At the r²SCAN+rVV10 level, zinc-blende-type GaN alloyed with Sc at a cation fraction of 50% (fully relaxed Ga24Sc24N48 supercell, one special quasi-random structure) (remark: not checked against measurements) shows an energy referenced to the wurtzite polymorph of 57.9 meV per formula unit.
According to r²SCAN+rVV10 on rescaled rev-vdW-DF2 geometries, Ir substituting for one Ru atom at a depth of 1.3 Å in Al-terminated RuAl(100) (remark: the same calculation in rev-vdW-DF2 missed its lab check on pure metals) has an Ir-for-Ru substitution energy vs. solid iridium and ruthenium of -0.73 eV.
At the ωB97M-V//ωB97X-D3(BJ) level, the gas-phase ion-pair formation e⁻ + SiF4(NHMe2) → SiF3(NHMe2)⁺ + F⁻ + e⁻ (remark: not checked against measurements) shows a thermochemical onset at 0 K of 8.47 eV.
According to PBEsol ΔSCF on r²SCAN+rVV10 geometries, an O atom (bonded to C) of intact adsorbed CO on bare (010) surface of NiSi (space group Pnma, b < a and b < c) (at a coverage of 0.89/nm²) (remark: not checked against measurements; the thin slab distorts; the surface is metastable, as it has a lower form) has a ΔBE(O 1s) vs. O bonded to C in CO(g) (adsorbate-free surface work function Φ added) of -5.21 eV.
According to DFT (r2SCAN), an extra Ru atom in amorphous Ta36Si14N50 (relaxed from the largest voids, mean over sites) (remark: not checked against measurements; a learned potential made the glass; the glass settled further at some sites) has a solution energy referenced to bulk Ru of 0.47 eV.
At the PBEsol ΔSCF on r²SCAN+rVV10 geometries level, an O atom (in C3H11HfO3Si; bonded to Si and Hf) of the adsorbed product of the step Hf-O-H* + SiMe3(NMe2) → Hf-O-SiMe3* + HNMe2 (earlier: HfCl4 binds at O-H and loses Cl as HCl, then H2O replaces the grafted group's Cl with OH, releasing HCl (three times)) on α-cristobalite SiO2(101) with 4.9 single silanols per nm² (coverage 0.61 per nm²) (remark: its lab check passed, but had no case like this; the product may have lower forms) shows an O 1s binding energy (referenced to the vacuum level of the adsorbate-free surface, calibrated to one measured line) of 536.63 eV and an O 1s CLS relative to the substrate component of -1.31 eV.
At the optB88-vdW//rev-vdW-DF2 level, SiCl(CH3)3/Mo(110) (remark: the same calculation in rev-vdW-DF2 missed its lab check on binding energies) shows a Gibbs adsorption energy within the harmonic approximation at 200 °C and 10 Pa of 0.41 eV, a Gibbs adsorption energy within the harmonic approximation at 300 °C and 10 Pa of 0.65 eV and a Gibbs adsorption energy within the harmonic approximation at 400 °C and 10 Pa of 0.88 eV.
According to HSE06 on r²SCAN geometries, Hf-doped ZnO (P63mc, 6.25% of Zn sites substituted, 2.6×10²¹ cm⁻³) (regularly spaced neutral dopants, constrained to the pristine r2SCAN cell, no SO coupling) (remark: not checked against measurements) has an impurity potential seen by electrons 1.05 eV from EC at a crystal momentum transfer of 0.60 Å⁻¹ (rms matrix element × V_cell) of 44 eV Å³.
At the r²SCAN molecular dynamics level, the recoil ejection of N from the surface of rearranged form of bare β-Si3N4(0001) (kick 25° from the outward normal at a random open azimuth to the N atom, which has 2 N-Si bonds to the surface and is outermost, 1.50 nm² cell at 0 K, one trajectory after a recoil of 9.981 eV) shows a N restoring force (t = 5.5 fs) of 5.17 eV/Å, a N restoring force (t = 10.93 fs) of 6.91 eV/Å, a N restoring force (t = 19.22 fs) of 2.80 eV/Å, a N restoring force (t = 32.82 fs) of 1.42 eV/Å and a N restoring force (t = 53.47 fs) of 0.50 eV/Å.
At the DFT-PBEsol level, the tin impurity atom on the (0001) facet of ruthenium (P63/mmc, no. 194) (close-packed A step with fourfold microfacet, stepped (01-19) without reconstruction (A and B steps alternate, average terrace width 10.5 Å), substitutional Sn_Ru in the surface layer at the step bottom, 8.1 Å of step per Sn) shows a z − z(unrelaxed step edge) of -1.67 Å, an in-plane offset Δx from the unrelaxed step edge in the step-down direction of 1.70 Å and a d_min(Sn-Ru) of 2.66 Å.
At the r²SCAN + T-matrix and Boltzmann transport level, Fe substituting for Hf (FeHf) in monoclinic hafnium oxide (charge state -1, 5 unpaired electrons, free-carrier scattering neglected, defect concentration 1 × 10²⁰ cm⁻³, directionally averaged) (remark: this method missed its lab check on dopants that give free carriers; the defect's scattering is probably a little low; leaves out scattering by the defect's spin or reorientation; the host's anharmonic force constants fit less well than usual) shows a phonon heat conductivity at a temperature of 200 K of 17.6 W m-1 K-1, a phonon heat conductivity at a temperature of 400 K of 8.72 W m-1 K-1 and a phonon heat conductivity at a temperature of 600 K of 5.99 W m-1 K-1.
According to HSE06 on r²SCAN+rVV10 geometries, an isolated slab with 8 metal-atom layers built from bulk P42/nmc ZrO2 in the (110) orientation (indices based on a 3.6 × 3.6 × 5.2 Å unit cell, bare surfaces) (remark: this method missed its lab check; it may have no barrier to the lower form; only metastable; the k-mesh can miss a band edge) has an ionization energy from the bulk VBM averaged over both surfaces of 8.88 eV.
At the r²SCAN+rVV10 level, pseudomorphic Re on Nb(100) (2 monolayers) shows a work function of 4.53 eV, a shortest distance between the first layer and substrate Nb atoms of 2.86 Å, a Bader charge per atom in the first layer of -0.39 e, a magnitude of the topmost atomic layer's Hirshfeld magnetic moment per atom (spin only) of 0.00 Bohr magnetons and a top-layer εd relative to EF of -0.75 eV.
According to r²SCAN + spin-orbit coupling + Boltzmann transport with a constant mean free path, LiPt2 (Fd-3m) (r2SCAN structure) (remark: not checked against measurements) has a three-axis average of the transverse orbital MR at a field-mean free path product of 100 T nm of 0.90 %, a three-axis average of the transverse orbital MR at a field-mean free path product of 1000 T nm of 31 %, a three-axis-averaged longitudinal orbital magnetoresistance at Bλ = 100 T·nm of 0.48 % and a three-axis-averaged longitudinal orbital magnetoresistance at Bλ = 1000 T·nm of 12 %.
According to DFT (r2SCAN), B on C's site next to interstitial H in 4H-SiC (P63mc) (in its lowest form at each charge) (remark: not checked against measurements) has a lowest principal value of the force dipole tensor at defect charge q = 0 (positive when it dilates the crystal) of 5.7 eV, a P2 (q = 0), elastic dipole tensor eigenvalue with P1 ≤ P2 ≤ P3 (positive for expansion) of 10.2 eV and a largest principal value of the elastic dipole tensor in charge state 0 (positive for lattice expansion) of 11.1 eV.
According to scalar-relativistic r²SCAN, the isolated neutral N–W diatomic system (lowest state identified, negative values mean the tungsten end is negative) has a net electric dipole at a pair distance of 0.5 Å of -1.16 D, a net electric dipole at a pair distance of 0.6 Å of -0.73 D, a net electric dipole at a pair distance of 0.7 Å of -0.05 D, a net electric dipole at a pair distance of 0.8 Å of 0.61 D, a net electric dipole at a pair distance of 0.9 Å of -2.65 D and a net electric dipole at a pair distance of 1 Å of -1.66 D.
According to transition-state theory on rev-vdW-DF2//r²SCAN+rVV10, the reaction AlCl3(g) → AlCl2* + Cl* (dissociative adsorption; AlCl2 goes to the Ga atom and Cl to the N atom) at two bonded surface atoms (bare Ga and bare N) on clean GaN(10-10) (1.32 nm² cell) (remark: r2SCAN+rVV10 missed its lab check on barriers) has a log10 r (r in s⁻¹ per free site), from the gas phase at 1 Torr and 1100 °C of -1.3, a log10 of the rate coefficient in s⁻¹ for crossing the barrier out of the adsorbed state at 700 °C of -6.0, a log10 of the rate coefficient in s⁻¹ for crossing the barrier out of the adsorbed state at 900 °C of -2.7 and a log10 of the rate coefficient in s⁻¹ for crossing the barrier out of the adsorbed state at 1100 °C of -0.3.
At the r²SCAN+rVV10 level, Sn-doped polar orthorhombic (Pca2_1) ZrO2 with Sn on 6.25% of the cation sites and uncompensated vacancies on 1.56% of the O sites (fully relaxed Zr30Sn2O63 supercell, one special quasi-random structure) shows an average volume per cation of 33.98 Å³ and an average polar anion displacement relative to the fluorite structure of 0.276 Å.
According to DFT (r2SCAN), an O atom (bonded to 1 In, 2 Ga and 1 Zn; 3.95 Å from the defect) at interstitial H (charge -1; as a hydroxyl; nearest metals Ga at 2.6 Å, Zn at 2.6 Å, Zn at 2.8 Å, In at 2.9 Å and In at 3.1 Å) in InGaZnO4 with an amorphous structure (remark: not checked against measurements; a learned potential made the glass; metals trap two of the electrons, and in HSE06 such forms are almost never as stable as charge +1; without the cell's charged background, about 0.2 eV higher per unit of positive charge; with the core hole its sign may differ) has an initial-state oxygen 1s core-electron binding energy minus its mean value in the film without defects of 0.07 eV and an initial-state oxygen 1s core-electron binding energy minus that of the same atom without the defect of -0.24 eV.
According to DFT (r2SCAN), O-site N in amorphous In-Ga mixed oxide ([In]:[Ga] = 2:1) (defect charge state 0, N forming bonds of 1.89 Å with Ga and of 2.06 and 2.12 Å with In) (remark: a learned potential made the glass) has a net charge on that N (Bader partitioning) of -1.12 e.
According to HSE06 ΔSCF on r²SCAN+rVV10 geometries, a surface Al atom (bonded to 5 O, and to O of the adsorbate; 2.0 Å below the adsorbate-free surface's top heavy atom) beside intact adsorbed MeCHO on amorphous Al2O3 with 7.2 OH per nm² (coverage 0.90 per nm²) (remark: one small patch, and a learned potential made the glass; the surface is metastable, as it has a lower form; at best metastable, as a reacted form is lower) has an Al 2p3/2 CLS relative to the substrate component of 0.69 eV.
According to B2GP-PLYP-D3(BJ)//ωB97X-D3(BJ), the gas-phase dissociative ionization e⁻ + TaMe5 → TaMe4 + CH3⁺ + 2 e⁻ (remark: not checked against measurements; a structure keeps a stray imaginary mode) has a thermochemical onset at 0 K of 12.17 eV.
At the harmonic transition-state theory on optB88-vdW//rev-vdW-DF2 level, the reaction CH2NH* → CH2N* + H* on Al/Ir-terminated IrAl(110) (remark: the same calculation in rev-vdW-DF2 missed its lab check on barriers) shows a log10(kf/s⁻¹) at 200 °C of 2.7, a log10(kf/s⁻¹) at 300 °C of 4.6, a log10(kf/s⁻¹) at 400 °C of 5.9, a log10 of the site-normalized backward rate constant in s⁻¹ at unit coverages, 300 °C of 0.1 and a log10 of the reaction probability per incident gas molecule at 300 °C of -0.4.
At the RPBE level, Ir (Fm-3m) (in compression along [100], other stresses relaxed) shows a true stress in compression at 0.8% strain of 3.52 GPa, a true stress in compression at 2% strain of 9.01 GPa, a true stress in compression at 4% strain of 18.4 GPa, a true stress in compression at 6% strain of 27.7 GPa and a true stress in compression at 8% strain of 36.3 GPa.
At the PBE0-D3(BJ) level, the gas-phase reaction Al(CH3)2Cl → Al(CH3)2 + Cl (remark: not checked against measurements) shows a molar reaction enthalpy at 298 K of 500.5 kJ/mol and a reaction entropy ΔS at T = 298 K and p = 1 bar of 120 J/(mol K).
At the DFT (r2SCAN) level, an H atom (neighbours Ga at 1.64 Å (which has 3 O), Ga at 1.97 Å (3 O); nearest O at 2.78 and 2.81 Å) at an O vacancy holding one H (charge 0; as H on metal; the missing O was bonded to 3 Ga; nearest metals Ga at 1.8 Å, Ga at 1.8 Å, Ga at 2.0 Å, Ga at 3.5 Å and Zn at 3.5 Å) in amorphous In-Ga-Zn oxide (In:Ga:Zn = 1:3:2) (remark: not checked against measurements; a learned potential made the glass; it may ionize in a larger cell; this form is never the stable one in HSE06) shows a ¹H a_iso of 87 MHz, a ¹H hyperfine interaction along the principal axis of weakest coupling of 74.0 MHz, a ¹H HFCC (intermediate-magnitude principal component) of 75.0 MHz and a ¹H hyperfine interaction along the principal axis of strongest coupling of 112 MHz.
At the ωB97X-D3(BJ) level, gaseous Sn(SH)⁻ (triplet, anion of: (sulfanyl)tin) shows a harmonic vibrational frequency of mode 1 of 3 (ascending order) of 274 cm-1, a harmonic vibrational frequency of mode 2 of 3 (ascending order) of 527 cm-1 and a harmonic vibrational frequency of mode 3 of 3 (ascending order) of 2741 cm-1.
At the transition-state theory on optB88-vdW//r²SCAN+rVV10 level, the reaction [C4H12NSi]H* + Hf(NMe2)4 → [C4H12NSi]Hf(NMe2)3* + HNMe2 (Hf(NMe2)4 = tetrakis(dimethylamido)hafnium) at a full inhibitor layer of bis(dimethylamino)dimethylsilane (bound by SiMe2(NMe2)2 + 2 H* → SiC4H13N* + C2H7N; 2.0 per nm²) on amorphous WO3 with 4.1 OH per nm² (a model of tungsten's native oxide) (1.46 nm² cell, gas at 10 Pa) (remark: not checked against measurements; a structure isn't fully relaxed; from a constrained structure, not a true saddle; one patch of a glass that a learned potential made; the reference layer relaxed to a lower form; with estimated vibrations) shows an Arrhenius activation energy for reaction from the adsorbed state (250 °C) of 1.53 eV and a log10[k(250 °C)/s⁻¹] for the adsorbed precursor state reacting of -5.2.
According to r²SCAN+rVV10, a top Hf atom (originally bonded to 6 O) carrying 2 CH3COO (the surface has 2 H on its O atoms) on uncovered monoclinic HfO2 (-111) (simulation cell with a 1.31 nm² cross-section parallel to the surface) (remark: a state may be metastable) has a Bader charge on Hf of 2.75 e, a total Bader charge on the ligands of -1.48 e, a displacement of the Hf atom toward the vacuum of -0.01 Å, a shortest hafnium–surface bond length of 2.05 Å and a number of remaining Hf–surface bonds of 5.
At the scalar-relativistic PBE0 level, an isolated pair of neutral B and Pt atoms (lowest electronic state found, head-on collision, by centre-of-mass energy) (remark: not checked against measurements) shows a r_min at 300 eV of 0.626 Å, a r_min at 1000 eV of 0.4234 Å and a r_min at 3000 eV of 0.2773 Å.
According to RPBE//rev-vdW-DF2, an adlayer of CO on Al-terminated γ-TiAl(110) (1.37 nm² cell) (remark: not checked against measurements) has an average E_ads at 0.7 adsorbates/nm², negative for exothermic adsorption of -0.89 eV, an average E_ads at 2.9 adsorbates/nm², negative for exothermic adsorption of -0.85 eV, an average E_ads at 4.4 adsorbates/nm², negative for exothermic adsorption of -0.83 eV, an average E_ads at 5.8 adsorbates/nm², negative for exothermic adsorption of -0.78 eV, an average E_ads at 7.3 adsorbates/nm², negative for exothermic adsorption of -0.73 eV and an average E_ads at 8.8 adsorbates/nm², negative for exothermic adsorption of -0.66 eV.
At the LC-ωPBE-D3(BJ)/SMD//B3LYP-D4 level, In–As bond oxidation in InCl2(H2O)-AsH2 (InAs cluster model) by aqueous Br2 (+3 explicit H₂O, c(etchant) = 1 mol/L, stepwise oxidation, alternative to the most favorable path found) (remark: this method missed its lab check; rough, as a constrained structure stands in for a saddle; the vibrations don't confirm a saddle; the metal has fewer neighbors than in many solids, so may react far more easily than its film; the metal may hold too few waters; ωB97M-V's barriers on metals are below measured ones) shows a Gibbs free energy barrier at 25 °C (largest rise from the reactants or any preceding minimum) of 20.6 kJ/mol.